## hydroxylated α-cristobalite SiO₂(101) (single silanols, 4.9 OH/nm²), band of the bend of NH bonded to Mo and N (the lower in wavenumber of 2 such; one mode per cell) at the reacting site after the step O-MoCl4* + N2H4 → O-MoCl3(NHNH2)* + HCl (earlier: MoCl5 binds at O-H and loses Cl as HCl), supercell cross-section 1.6 nm²
r2SCAN+rVV10 results
remark: such values missed their lab check in r2SCAN+rVV10; the product may have lower forms
harmonic wavenumber: 745 cm-1
harmonic wavenumber with D in place of H: 585 cm-1